DFT results

r2SCAN run on amorphous In-Ga-Zn oxide (In:Ga:Zn = 3:2:1), 24 Ga atoms, defect-free, quenched sample 7 (remark: such values missed their lab check; a learned potential made the glass) finished: mean absolute C_Q(⁷¹Ga) (all sites) = 16.0 MHz, mean abs(C_Q) of ⁷¹Ga (14 sites, Ga–O CN = 4) = 16.5 MHz, mean abs(C_Q) of ⁷¹Ga (10 sites, Ga–O CN = 5) = 15.2 MHz
r2SCAN run on amorphous In-Ga-Zn oxide (In:Ga:Zn = 10:1:1), 6 Ga atoms, defect-free, quenched sample 5 (remark: such values missed their lab check; a learned potential made the glass) finished: mean absolute C_Q(⁷¹Ga) (all sites) = 16.3 MHz, mean abs(C_Q) of ⁷¹Ga (5 sites, Ga–O CN = 4) = 16.1 MHz
HSE06 on r2SCAN geometries run on a-In-Ga-O (cation ratio In:Ga = 3:1), 18 Ga atoms, pristine structure from quench run 7 (remark: such values missed their lab check; a learned potential made the glass) finished: mean absolute C_Q(⁷¹Ga) (all sites) = 16.8 MHz, mean abs(C_Q) of ⁷¹Ga (10 sites, Ga–O CN = 4) = 14.9 MHz, mean abs(C_Q) of ⁷¹Ga (6 sites, Ga–O CN = 5) = 21.1 MHz